## CsLa2CuSe4 (Cmcm), (100) surface, ending in CsLa2CuSe4 over CsLa2CuSe4, from the bulk band edges
r2SCAN+rVV10 results
conduction band minimum below the vacuum level: 3.06 eV

## gallium aluminum nitride GaAl2N3 (Cm, monoclinic), (101) surface plane, terminated by Al3N3 over Ga2AlN3, from the bulk band edges
DFT-HSE06 results
conduction band minimum below the vacuum level: 1.89 eV

## scandium zirconium oxide Sc2Zr2O7 (C2/m, monoclinic), (110) surface plane, terminated by O over O and Sc, from the bulk band edges
DFT-HSE06 results
conduction band minimum below the vacuum level: 2.54 eV

## Sr-Al-Bi compound Sr3Al2Bi4 (C2/c, monoclinic), (110) surface plane, terminated by Bi over Al, from the bulk band edges
r2SCAN+rVV10 results
conduction band minimum below the vacuum level: 2.85 eV

## zirconium tin oxide Zr3SnO8 (P-43m, cubic), (100) surface plane, terminated by 2 O over ZrSn, from the bulk band edges
DFT-r2SCAN results
conduction band minimum below the vacuum level: 3.24 eV

## BaZnOS(100) slab (Cmcm, orthorhombic), terminated by BaZnOS over BaZnOS, from the bulk band edges
DFT-HSE06 results
conduction band minimum below the vacuum level: 1.55 eV

## double perovskite Sr2YSbO6(001) slab, terminated by O over 2 Sr, from the bulk band edges
DFT-HSE06 results
conduction band minimum below the vacuum level: -0.41 eV

## C12H10Dy2O16(1-10) slab (P-1, triclinic), terminated by HO over H and H, from the bulk band edges
DFT-HSE06 results
remark: 4f levels left out
conduction band minimum below the vacuum level: 3.44 eV

## BiN2F3 (P21/m), (10-4) surface, ending in 3 F (out of BiN2F3) over BiN2 (out of BiN2F3) and BiN2F3, from the bulk band edges
r2SCAN+rVV10 results
conduction band minimum below the vacuum level: 2.84 eV

## strontium yttrium rhodium oxide SrY2RhO6 (P21/c, monoclinic), (010) surface plane, terminated by O over O, O and Y, from the bulk band edges
DFT-HSE06 results
conduction band minimum below the vacuum level: 3.17 eV

## ZnInGaTeSe3(001) slab (P1, triclinic), terminated by a half-occupied layer of Ga over 2 Se, from the bulk band edges
DFT-HSE06 results
conduction band minimum below the vacuum level: 4.53 eV

## barium copper telluride BaCu2Te2 (Pnma, orthorhombic), (001) surface plane, terminated by CuTe over Cu, from the bulk band edges
DFT-HSE06 results
conduction band minimum below the vacuum level: 3.50 eV

## PbBi4Te7 (P-3m1), (0001) surface, ending in Te over Bi, Te and Bi, from the bulk band edges
DFT-HSE06 results
conduction band minimum below the vacuum level: 4.44 eV

## calcium scandium tantalum nitride Ca2ScTaN4 (P2/m, monoclinic), (31-1) surface plane, terminated by Ca2ScTaN4 over Ca2ScTaN4, from the bulk band edges
DFT-r2SCAN results
conduction band minimum below the vacuum level: 2.72 eV

## C7H12AgNO3S(100) slab (C2, monoclinic), terminated by H over C, a half-occupied layer of H, Ag, S and H, from the bulk band edges
DFT-HSE06 results
conduction band minimum below the vacuum level: 0.71 eV

## orthorhombic SiP2(001) slab (Pnma, orthorhombic), terminated by P over 2 P, from the bulk band edges
DFT-HSE06 results
conduction band minimum below the vacuum level: 4.04 eV